According to DFT (PBEsol), a neutral As-on-Pd antisite defect (As_Pd) in As3 Pd2 Sr3 [P2_1/m] (periodic cell with 32 atoms) has a density of electronic states g(E) within roughly 0.4 eV on either side of the Fermi level of 0.333 states/eV per atom.
At the DFT (PBEsol) level, the Nb1 Ni1 Ta1(100) surface [Fddd] (3.8 Å thick) shows a surface energy γ of 2.83 J/m².
According to DFT (r2SCAN), the neutral In vacancy (V_In) in In1 La1 Rh1 [P31m] (periodic cell with 27 atoms) has an avg. 1NN radial relaxation around the defect (+ outward, − inward) of 0.035 Å and a max. displacement of host atoms of 0.266 Å.
According to DFT (r2SCAN), La4 S1 Sb1 Se2 [Fmmm] has a density of electronic states g(E) within roughly 0.4 eV on either side of the Fermi level of 0.536 states/eV per atom and a mixing enthalpy with respect to Pmmm La4SbSe3 and Pmmm La4SbS3 of 8.171 meV per atom.
At the hybrid DFT (HSE06) level, Al3 Ba2 Pt2 [C2/m] shows a density of electronic states g(E) within roughly 0.4 eV on either side of the Fermi level of 0.447 states/eV per atom, a Hill-averaged shear modulus G_H of 31.05 GPa, an E_Hill of 80.55 GPa, a highest Γ-point phonon frequency of the simulation cell of 328.4 cm⁻¹, a Poisson's ratio (Hill) of 0.297 and a polycrystalline longitudinal elastic wave velocity v_l of 3.822 km/s.
At the PBEsol+DMFT level, Co5 Ge1 Mn6 [Cmmm] shows a maximum dynamically screened moment of a d shell in the paramagnetic state of 3.113 μB and a largest instantaneous d-shell moment m_inst of 3.370 μB.
At the DFT (r2SCAN) level, Pd on the vanadium site (Pd_V) in CsCl-type VRu (12.5% Pd doping) shows a unit-cell parameter a of 2.999 Å, an average of the 8 shortest interatomic distances from the doping site of 2.679 Å and a relative change in volume per atom of 1.346 %.
According to hybrid DFT (HSE06), the Au2 Ga2 La1 Zn1(11-20) surface [P-3m1] (4.4 Å thick) has a density of electronic states g(E) within roughly 0.2 eV on either side of the Fermi level of 0.579 states/eV per atom.